1. an O vacancy with added H near the interface of orthorhombic Hf0.5Zr0.5O2(100) on amorphous SiO2, 1.9 Å into the amorphous SiO2 from interface 1: r2SCAN (remark: one site in one model; the passivant doesn't stay bonded at the defect; this method missed its lab check) oxygen-hydrogen bond length, charge state +1 0.966 Å, harmonic O-H stretching-mode wavenumber (q = +1) 3740 cm^-1, anharmonic O–H stretch-mode frequency at charge state +1 3560 cm^-1, harmonic ν̃(O–D) for defect charge +1 2723 cm^-1, O-D local vibrational mode (LVM) frequency with anharmonic correction, charge state +1 2627 cm^-1
2. C on O's site with added H near the interface of amorphous SiO2 on β-Ga2O3(-201), 3.2 Å into the β-Ga2O3 from interface 1: r2SCAN (remark: one site in one model; the passivant doesn't stay bonded at the defect; its depth differs with its charge; this method missed its lab check) oxygen-hydrogen bond length, charge state +7 0.967 Å, harmonic O-H stretching-mode wavenumber (q = +7) 3701 cm^-1, anharmonic O–H stretch-mode frequency at charge state +7 3512 cm^-1, harmonic ν̃(O–D) for defect charge +7 2695 cm^-1, O-D local vibrational mode (LVM) frequency with anharmonic correction, charge state +7 2594 cm^-1